Calculated properties

| crystal | space group | case | functional | remark | result |
|---|---|---|---|---|---|
| TaB2 | Pmmn | on the lattice of WB2 | TM | - | density of states within about 0.2 eV of the Fermi energy 0.486 states/eV per atom |
| Ti4AsN2S | P-6m2 | - | HSE12s | - | density of states within about 0.2 eV of the Fermi energy 0.241 states/eV per atom |
| Al2LaSi2 | P-3m1, #164 | - | WC | - | density of states within about 0.2 eV of the Fermi energy 0.388 states/eV per atom |
| CaMgAu2 | P4/mmm | +3.6% shear strain between [100] and [001] | DFT (PBEsol) | - | density of states within about 0.2 eV of the Fermi energy 0.392 states/eV per atom; average Fermi velocity 8.281 10⁵ m/s; elastic strain energy 2.297 meV atom⁻¹; shearing stress 1.086 GPa |
| ReW2 | Cmmm, #65 | - | GAM | - | density of states within about 0.2 eV of the Fermi energy 0.674 states/eV per atom |
| Bi2SnZn | I-42d, #122 | -0.75% [001] uniaxial strain | DFT-LDA | - | density of states within about 0.2 eV of the Fermi energy 0.115 states/eV per atom; elastic strain energy 0.210 meV atom⁻¹; uniaxial stress σ (positive in tension) -0.275 GPa |
| Hf2CSe | R-3m, #166 | - | DFT (r2SCAN) | - | density of states within about 0.2 eV of the Fermi energy 0.282 states/eV per atom; average Fermi velocity 3.638 10⁵ m/s; direction-averaged Drude plasma frequency 2.515 eV; intraband plasma frequency ωp (E ∥ ab) 3.006 eV; ρλ perpendicular to the c-axis 25.84 10⁻¹⁶ Ω m² |
| Sc3ZnAl2 | P4/mmm | +1.5% biaxial strain in the (110) plane | DFT-LDA | - | density of states within about 0.2 eV of the Fermi energy 0.603 states/eV per atom; elastic strain energy 4.984 meV atom⁻¹; average in-plane stress (tensile positive) 2.847 GPa |
| NbZr | P4/nmm, #129 | - | DFT-LDA | - | density of states within about 0.2 eV of the Fermi energy 1.452 states/eV per atom; average Fermi velocity 3.754 10⁵ m/s |
| Ni2Te | Cmcm, #63 | +0.5% isotropic strain within the (010) plane | DFT-LDA | - | density of states within about 0.2 eV of the Fermi energy 1.151 states/eV per atom; elastic strain energy 0.300 meV atom⁻¹; average in-plane stress (tensile positive) 0.552 GPa |
| CaLuSeS | R3m | - | optB88-vdW | - | density of states within about 0.2 eV of the Fermi energy 0.343 states/eV per atom; average Fermi velocity 6.271 10⁵ m/s |
| GaNi2CaSi | I4mm, #107 | - | AM05 | - | density of states within about 0.2 eV of the Fermi energy 0.619 states/eV per atom |
| AlNb2 | P63/mmc, #194 | - | TPSS | - | density of states within about 0.2 eV of the Fermi energy 0.737 states/eV per atom |
| Au2CaGe2 | I4/mmm, #139 | - | DFT (PBEsol) | - | density of states within about 0.2 eV of the Fermi energy 0.300 states/eV per atom; direction-averaged Drude plasma frequency 5.812 eV; intraband plasma frequency ωp (E ∥ ab) 5.147 eV; free-carrier plasma energy in the c direction 6.953 eV; direction-averaged ρλ 14.03 10⁻¹⁶ Ω m²; ρλ perpendicular to the c-axis 17.24 10⁻¹⁶ Ω m² |
| CsSrP | R-3m | - | DFT-LDA | - | density of states within about 0.2 eV of the Fermi energy 0.497 states/eV per atom |
| Cu6PdGe | P-6m2, #187 | - | r²SCAN-L | - | density of states within about 0.2 eV of the Fermi energy 0.289 states/eV per atom |
| Zn3Au | P63/mmc, #194 | fixed PdZn3 cell | DFT (PBEsol) | - | density of states within about 0.2 eV of the Fermi energy 0.226 states/eV per atom |
| GaInMn2 | P4/mmm, #123 | fixed Ti2InGa cell | DFT-LDA | - | density of states within about 0.2 eV of the Fermi energy 0.707 states/eV per atom; average Fermi velocity 3.225 10⁵ m/s; spin polarisation in the vicinity of the Fermi level -22.23 %; max. atomic spin moment ms 2.915 Bohr magnetons |
| CuLaMg | P4/nmm, #129 | - | DFT (r2SCAN) | - | density of states within about 0.2 eV of the Fermi energy 0.682 states/eV per atom; direction-averaged Drude plasma frequency 3.725 eV; intraband plasma frequency ωp (E ∥ ab) 4.192 eV; free-carrier plasma energy in the c direction 2.543 eV; direction-averaged ρλ 16.74 10⁻¹⁶ Ω m²; ρλ perpendicular to the c-axis 13.26 10⁻¹⁶ Ω m² |
| LaTi2Ga4 | I4/mmm | - | SOGGA | - | density of states within about 0.2 eV of the Fermi energy 0.870 states/eV per atom |
| HfSeTe | P3m1, #156 | - | rVV10 | - | density of states within about 0.2 eV of the Fermi energy 0.185 states/eV per atom; average Fermi velocity 3.232 10⁵ m/s |
| PdRh | P-6m2, #187 | - | DFT (r2SCAN) | doubtful: a missing or small moment may come from starting with too little spin, or none | density of states within about 0.2 eV of the Fermi energy 2.052 states/eV per atom; average Fermi velocity 2.649 10⁵ m/s; direction-averaged Drude plasma frequency 6.251 eV; intraband plasma frequency ωp (E ∥ ab) 6.183 eV; free-carrier plasma energy in the c direction 6.385 eV; direction-averaged ρλ 4.978 10⁻¹⁶ Ω m² |
| Ni2SrSi2N | I4/mmm, #139 | - | DFT (r2SCAN) | - | density of states within about 0.2 eV of the Fermi energy 0.330 states/eV per atom |
| In2Co | P4/mmm, #123 | - | N12-SX | - | density of states within about 0.2 eV of the Fermi energy 0.386 states/eV per atom; average Fermi velocity 8.875 10⁵ m/s |
| Au3Sc4 | R-3m, #166 | - | hybrid DFT (HSE06) | - | density of states within about 0.2 eV of the Fermi energy 0.709 states/eV per atom |
| RhNiBaGe2 | I-4m2, #119 | - | TPSS | - | density of states within about 0.2 eV of the Fermi energy 0.606 states/eV per atom |
| Cu2NiMo | P4mm, #99 | - | r²SCAN-L | - | density of states within about 0.2 eV of the Fermi energy 0.705 states/eV per atom; average Fermi velocity 3.458 10⁵ m/s |
| PbZnCu2Te4 | I-42m, #121 | fixed Cu2ZnGeTe4 cell | DFT (r2SCAN) | - | density of states within about 0.2 eV of the Fermi energy 0.214 states/eV per atom |
| Al3CuIrMo | P2/m, #10 | - | DFT (r2SCAN) | - | density of states within about 0.2 eV of the Fermi energy 0.534 states/eV per atom; direction-averaged Drude plasma frequency 4.154 eV; direction-averaged ρλ 14.90 10⁻¹⁶ Ω m² |
| Ba3InO | Pm-3m | +2% biaxial strain in the (001) plane | TM | - | density of states within about 0.2 eV of the Fermi energy 0.966 states/eV per atom; elastic strain energy 3.853 meV atom⁻¹; average in-plane stress (tensile positive) 0.945 GPa |
| PdIrO4 | Cmmm, #65 | +0.75% isotropic strain within the (001) plane | LDA+SOC | - | density of states within about 0.2 eV of the Fermi energy 0.796 states/eV per atom; max. atomic spin moment ms 0.000 Bohr magnetons |
| Zn2ZrCd | P4/mmm, #123 | fixed MgZrZn2 cell | DFT-LDA | - | density of states within about 0.2 eV of the Fermi energy 0.438 states/eV per atom; average Fermi velocity 6.057 10⁵ m/s |